compound, space group, method, result
BaMg2PtGa, P4/mmm, r2SCAN, Fermi-level DOS including spin-orbit effects 0.28 per eV per atom
SrPaNbO6, P-31c, HSE06, theoretical energy band gap 4.97 eV
Gd6CoCl10, P-1, r2SCAN+rVV10 shifted to the HSE06 gap, theoretical onset–gap separation (E_onset − E_gap) 0.31 eV; photon energy at which the direct absorption coefficient reaches 10 μm⁻¹ 1.35 eV; optical absorption coefficient for vertical transitions at a wavelength of 589 nm 13 per μm; photovoltaic efficiency limit of a 0.5 μm film from direct optical transitions 23.8 %
RbMgAsCl6, P312, r2SCAN+rVV10, Rb 4p PDOS per atom integrated over occupied states 6.0; centroid of the occupied Rb 4p PDOS (E_VBM = 0) -9.00 eV; As 4s PDOS per atom integrated over occupied states 2.0; centroid of the occupied As 4s PDOS (E_VBM = 0) -8.83 eV; As 4p PDOS per atom integrated over occupied states 2.2; Cl 3p PDOS per atom integrated over occupied states 5.5
Nb5Ru6Zn, Cmmm, r2SCAN, interband contribution to ε2 at 0.5 eV 68; interband contribution to ε2 at 0.75 eV 48; interband contribution to ε2 at 1 eV 40; interband contribution to ε2 at 1.25 eV 33; interband contribution to ε2 at 1.5 eV 30; interband contribution to ε2 at 2 eV 31
KYb(SO4)2, P-1, r2SCAN, m(Yb) 0.92 μ_B
SrBeZr2N4, Cmcm, r2SCAN, conduction-band effective mass 0.38 m₀
Lu3Ni7B2, P6_3/mmc, r2SCAN, width of the energy range where the principal components of Re ε differ in sign 0.00 eV; absorptive part ε2 of the interband dielectric function averaged from 800 to 2500 nm 48
Sr5Ga2Al3Sn, P-6m2, r2SCAN, volume 28.0 Å3/atom
V3RuIr6, P21/m, r2SCAN, V 3d PDOS per atom integrated over occupied states 3.9; V 3d-band center vs. EF (occupied states) -2.28 eV; Ru 4d PDOS per atom integrated over occupied states 7.2; Ru 4d-band center vs. EF (occupied states) -3.35 eV; Ir 5d PDOS per atom integrated over occupied states 7.9; Ir 5d-band center vs. EF (occupied states) -3.76 eV
Al2Se2S, C2/m, r2SCAN+rVV10, conduction-band effective mass 0.57 m₀
beta-hafnium molybdate, -, r2SCAN, Hf 5d PDOS per atom integrated over occupied states 1.6; centroid of the occupied Hf 5d PDOS (E_VBM = 0) -3.25 eV; Mo 4d PDOS per atom integrated over occupied states 3.3; centroid of the occupied Mo 4d PDOS (E_VBM = 0) -3.81 eV; O 2p PDOS per atom integrated over occupied states 4.7; centroid of the occupied O 2p PDOS (E_VBM = 0) -2.18 eV